DFT results

crystal, space group, case, theory, remark, result
the gas-phase silylation HfCl4 + SiHCl3 → Hf(SiCl3)Cl3 + HCl, -, -, transition-state theory with Eckart tunneling on PW6B95-D3(BJ)//ωB97X-D3(BJ), not checked against measurements, "log10 of the rate constant in cm³ molecule⁻¹ s⁻¹ (100 °C, high-pressure limit) -40.5; log10 of the rate constant in cm³ molecule⁻¹ s⁻¹ (200 °C, high-pressure limit) -35.0; log10 of the rate constant in cm³ molecule⁻¹ s⁻¹ (300 °C, high-pressure limit) -31.3; log10 of the rate constant in cm³ molecule⁻¹ s⁻¹ (400 °C, high-pressure limit) -28.8"
IGZO, P2/m, "Li_Zn-Vac_O, Ga and Zn arranged in rows, +1 charge state, oxygen site surrounded by 1 Zn at 1.98 Å and 3 In at 2.15–2.17 Å", r2SCAN, "such values missed their lab check, which had only other elements", initial-state Ga 2p binding-energy shift from the perfect crystal (one atom 4.1 Å from the defect's centre) 0.39 eV
isolated Al⁰–Hg⁰ atom pair, -, "collision: head-on, energy: CM frame, electronic state: lowest found", scalar-relativistic LDA, not checked against measurements, distance of closest approach (at 1 eV) 2.001 Å; distance of closest approach (at 3 eV) 1.839 Å; distance of closest approach (at 10 eV) 1.591 Å; distance of closest approach (at 30 eV) 1.333 Å; distance of closest approach (at 100 eV) 1.055 Å; distance of closest approach (at 300 eV) 0.812 Å
amorphous Ga₂O₃, -, "O atom (neighbours Ga at 1.84 Å (which has 4 O), Ga at 1.89 Å (6 O), Ga at 1.90 Å (5 O)), defect-free quenched configuration #4, spectral broadening 1 eV, measured ZnO peak used as the energy calibration standard", LAK with a full core hole on r2SCAN geometries, such values missed their lab check; a learned potential made the glass, onset of the O K-edge absorption (where the cross-section reaches 0.25 Mb) 532.96 eV; centroid of the O K-edge absorption (over 528 to 548 eV) 539.23 eV; peak energy of the O K-edge absorption (1st of 4 peaks) 535.5 eV; peak energy of the O K-edge absorption (2nd of 4 peaks) 537.8 eV; peak energy of the O K-edge absorption (3rd of 4 peaks) 539.6 eV; peak energy of the O K-edge absorption (4th of 4 peaks) 543.5 eV
one V atom on free-standing monolayer h-BN with a single N vacancy, -, -, HSE06+rVV10 on r2SCAN+rVV10 geometries, the same calculation in r2SCAN+rVV10 missed its lab check; a lower state that displaces an atom of the sheet isn't counted, "binding energy (at its deepest site, against the free atom, positive if bound) 2.40 eV; energy relative to an adatom on the pristine sheet (at its deepest site) -1.85 eV"
"aqueous reaction Si(NH₂)₃-N(SiH₃)₂ + HF + HCl (Si–N cleavage, silicon nitride cluster model)", -, "explicit solvation by 3 extra waters, 1 molar etchant in preassociated form, associative channel", ωB97M-V/SMD//B3LYP-D4, this method missed its lab check, "Gibbs energy of the fourth transition state relative to the separated reactants (Si-F forms, 25 °C) -60.5 kJ/mol; Gibbs energy of the fourth intermediate relative to the separated reactants (adduct, 25 °C) -161.0 kJ/mol; Gibbs energy of the fifth transition state relative to the separated reactants (2 H transfers, 25 °C) -79.3 kJ/mol; Gibbs energy of the fifth intermediate relative to the separated reactants (adduct, 25 °C) -96.7 kJ/mol; Gibbs energy of the sixth transition state relative to the separated reactants (Si-N breaks, 25 °C) -85.6 kJ/mol; Gibbs energy of the product complex relative to the separated reactants (25 °C) -189.4 kJ/mol"
a-InGaZnO (In:Ga:Zn = 2:1:3), -, "O atom (neighbours Ga at 1.97 Å (which has 4 O), Zn at 1.98 Å (3 O), Zn at 1.98 Å (4 O), Zn at 2.06 Å (4 O); 2.48 Å from the defect) at an O vacancy (charge +1; the missing O was bonded to 2 In, 1 Ga and 1 Zn; nearest metals In at 1.9 Å, Zn at 2.2 Å, Ga at 2.3 Å, In at 2.8 Å and Zn at 3.7 Å)", r2SCAN, not checked against measurements; a learned potential made the glass; this form is never the stable one in HSE06, isotropic ¹⁷O hyperfine coupling -40.5 MHz; principal ¹⁷O hyperfine value (smallest in size) -31.7 MHz; principal ¹⁷O hyperfine value (middle in size) -32.1 MHz; principal ¹⁷O hyperfine value (largest in size) -57.7 MHz
amorphous SiO₂ surface with an OH density of 4.1 nm⁻², -, "reaction O-H* + Hf(NEtMe)4 → O-Hf(NEtMe)3* + HNEtMe (Hf(NEtMe)4 = tetrakis(ethylmethylamido)hafnium) at a full inhibitor layer of butylphosphonic acid (bound by BuPO3H2 + OH* → PC4H10O3* + H2O; 3.4 per nm²), lateral cell area 1.45 nm², under 10 Pa of gas", transition-state theory on optB88-vdW//r2SCAN+rVV10, "not checked against measurements; from a constrained structure, not a true saddle; one patch of a glass that a learned potential made; the final products' energy is unknown; the slab has a lower form; with estimated vibrations", "log10 of the net rate per site in s⁻¹, ignoring competing reactions (150 °C) -59.1; log10 of the net rate per site in s⁻¹, ignoring competing reactions (250 °C) -49.3; log10 of the net rate per site in s⁻¹, ignoring competing reactions (350 °C) -42.7"
isolated B⁰–Hg⁰ atom pair, -, "state: lowest found, energy reference: free atoms", scalar-relativistic MP2, not checked against measurements, interaction energy (0.2 Å apart) 6349.9 eV; interaction energy (0.25 Å apart) 3927.5 eV; interaction energy (0.3 Å apart) 2589.0 eV; interaction energy (0.35 Å apart) 1761.2 eV; interaction energy (0.4 Å apart) 1232.1 eV; interaction energy (0.45 Å apart) 888.1 eV
sp²-bonded amorphous BN with a single Mg interstitial, -, EF at midgap, DD-PBE0 on r2SCAN geometries, not checked against measurements; the glass is a bond-switching model; no lower charge was tried, most stable charge state 0.00 e
a-InGaZnO (In:Ga:Zn = 4:1:1), -, "O atom (bonded to 2 In and 2 Ga; 3.51 Å from the defect) at interstitial H (charge +1; as a hydroxyl; nearest metals In at 2.7 Å, In at 2.7 Å, In at 2.8 Å, In at 3.0 Å and In at 3.1 Å)", HSE06 on r2SCAN geometries, such values missed their lab check; a learned potential made the glass; the structure isn't a minimum in HSE06; includes a lasting rearrangement of the glass, quadrupole coupling C_Q of ¹⁷O -1.90 MHz
"H atom transfer from adsorbed CH₃CH₂CH₂CH to the Al-terminated θ-CuAl₂(001) surface, leaving CH₃CH₂CH₂C*", -, -, RPBE//rev-vdW-DF2, not checked against measurements, reaction energy (each species adsorbed separately) 0.40 eV
bare Ru(0001), -, "band of the antisymmetric Ru-N stretch of NH2 bonded to two Ru (one mode per cell) at the reacting site after the step NH3 → NH2* + H* (NH3 dissociates at a bond to H), 1.0 nm² cell", rev-vdW-DF2, the product may have lower forms, mean length of the stretching bonds 2.109 Å
gas-phase reaction ScCl2(NEt2) → ScCl2 + NEt2, -, -, a collision-limit estimate on ωB97M(2)//PBE0-D3(BJ), not checked against measurements, log10 of an upper bound on the high-pressure rate constant in s⁻¹ (200 °C) -22.5; log10 of an upper bound on the high-pressure rate constant in s⁻¹ (300 °C) -15.2; log10 of an upper bound on the high-pressure rate constant in s⁻¹ (400 °C) -10.1
CHCHCHCHCCHC(a) → CHCHCCHC(a) + C₂H₂(a) on the rhodium (111) surface, -, -, rev-vdW-DF2, not checked against measurements, reaction energy (each species adsorbed separately) 0.34 eV
indium antimonide, F4̄3m, "Si_In at the (111) intrinsic stacking fault, q = +1", PBEsol on rescaled r2SCAN geometries (VASP), not checked against measurements; the reference site may not be converged; uncertain by about 0.005 eV from the potential step across the fault, "segregation energy (on the site nearest the fault plane, negative if bound, from the side of the polar fault on which the guest's energy is lower) 0.005 eV; segregation energy (on the lowest site near the fault, negative if bound, from the side of the polar fault on which the guest's energy is lower) 0.000 eV"
diamond cubic Si, Fd-3m, K on Si's site, r2SCAN with HSE06 band edges, a further charge may be stable, highest stable charge 1 e; lowest stable charge -1 e
clean TiN(100) surface, -, "reaction RuO4 → RuO3* + O* at a full inhibitor layer of acetylacetone (enol) (bound by Hacac → C5H7O2* + ½ H2; 3.4 per nm²), less one molecule per cell,, lateral cell area 1.78 nm², under 10 Pa of gas", transition-state theory on optB88-vdW//r2SCAN+rVV10, "not checked against measurements; from a constrained structure, not a true saddle; its electronic state is in doubt; other bonds change too; with estimated vibrations", log10 of the reaction probability per collision (250 °C) 0.0
HZO, Pc, "Nᵢ center, polar orthorhombic phase, Hf and Zr in alternate (001) planes, charge -2, spin 1/2, about C1 symmetry, nucleus: O with 1 N at 2.05 Å, 3 Zr at 2.12 to 2.75 Å and 1 Hf at 2.14 Å, part of the defect, 2.05 Å from the atom with the most spin", DD-PBE0 on HSE06 geometries, "this charge is never the stable one; the sign means little, as η is near 1", quadrupole coupling eQVzz/h of ¹⁷O -2.87 MHz
W(110) (clean surface), -, "reaction Zr(NMe2)4 → Zr(NMe2)3* + NMe2* (Zr(NMe2)4 = tetrakis(dimethylamido)zirconium) at a full inhibitor layer of butanethiol (bound by BuSH → C4H9* + S* + ½ H2; 2.7 per nm²), 1.48 nm² of surface per supercell", r2SCAN+rVV10, "not checked against measurements; the inhibitors move aside, over an unknown barrier", reaction energy (from the separated reactants to the adsorbed products) -0.41 eV
hydroxylated anatase TiO₂(001) (4.7 terminal OH per nm²) with adsorbed SiH₃(NiPr₂), -, "molecular adsorbate, areal density 0.78 nm⁻²", r2SCAN+rVV10, not checked against measurements; the real surface's reconstruction is left out, adsorption energy (negative if bound) -0.90 eV
intermediate in the aqueous oxidation of the Si-H bond of Si(SiH3)(NH2)(OH)-H (a cluster model of silicon with nitrogen) by HO2⁻, -, "3 further explicit waters, etchant at 1 mol/L, multistep oxidation; at this point: adduct", ωB97M-V/SMD//B3LYP-D4, -, Si-H Wiberg bond order (bond to the leaving group) 0.83; intrinsic atomic orbital charge on the central Si 1.17 e; intrinsic atomic orbital charge on the leaving H -0.22 e
bare Mo(110) slab, -, "Si atom (in SiH; bonded to H, and to 4 Mo of the surface) of the adsorbed product of the step SiH2* → SiH* + H* (earlier: SiH4 dissociates at its bond to H, then the fragment gives H to the face), at a coverage of 0.89/nm²", r2SCAN ΔSCF on r2SCAN+rVV10 geometries, not checked against measurements; the product may have lower forms, "core-level Si 2p3/2 binding-energy shift (relative to Si bonded to 4 H in gaseous SiH4, after adding the adsorbate-free surface's work function) -3.91 eV; initial-state part of the Si 2p3/2 shift (relative to Si bonded to 4 H in gaseous SiH4, after adding the adsorbate-free surface's work function) 0.22 eV; final-state (screening) part of the Si 2p3/2 shift (relative to Si bonded to 4 H in gaseous SiH4, after adding the adsorbate-free surface's work function) -4.13 eV"
pristine p(2×2)-reconstructed Ge(100) with buckled dimers, -, "Cl atom (in Cl3Hf; bonded to Hf; Cl-Hf 2.30 Å) of the adsorbed product of the step HfCl4 → HfCl3* + Cl*, at a coverage of 0.78/nm²", PBEsol ΔSCF on r2SCAN+rVV10 geometries, "not checked against measurements; the product may have lower forms; less sure, as electrons probably drifted into a level that the hole pulls down", core-level Cl 2p3/2 binding-energy shift (relative to Cl bonded to Hf in gaseous HfCl4) -1.89 eV